Computed values

Mg2Cd2SeTe3 (Pm, #6) by DFT-HSE06 → volume 33 Å3/atom
La3Pd4Zn4 (C2/m, #12) by r2SCAN+SOC → density of states within about 0.4 eV of the Fermi energy 0.520 states/eV per atom
UFeGa5 (P4/mmm, #123), neutral Ga antisite on the Fe site, supercell of 28 atoms by DFT-PBEsol → avg. 1NN radial relaxation around the defect (+ outward, − inward) 0.118 angstrom, maximum change in position of a host atom 0.118 angstrom
La3ScO6 (010) (Amm2, #38), 14.0 Å thick by DFT-r2SCAN (remark: doubtful: the cell's symmetry or starting geometry may have kept it from a lower structure) → E_vac − E_VBM 4.7 eV
ordered Mo0.25W0.75Pt2 (C2/m, #12) by DFT-PBEsol → calculated VBM–CBM gap 0.0 eV
BaSn3O4 (P-62c, #190), Li-on-Sn substitution, 1 in every 12 substituted by DFT-r2SCAN → substitution energy 0.2 eV
Sn3Ge4Si5 (Pm), B substituting for Si (site 3 of 5), 1 in 10 by DFT-r2SCAN → calculated energy of the lowest unoccupied state relative to the highest occupied state 0.000 eV
Hf3O (11-20) (P6322, #182), 11.0 Å thick by HISS → workfunction 3.4 eV
AgCuZn2 (100) (I-4m2, #119), 3.7 Å thick by r2SCAN+SOC → γ_surf 1.2 J/m^2
Pt3Ag5 (110) (P4/mmm, #123), 5.9 Å thick by EAM (force field) → γ_surf 1.4 J/m^2
Mg2HfTiO6 (R3, #146) by TPSS (remark: doubtful) → average electron effective mass 4.82 m0
Ca2Ag3In2 (C2/m), (100) surface, 10.2 Å film by DFT-r2SCAN → density of states within about 0.2 eV of the Fermi energy 0.563 states/eV per atom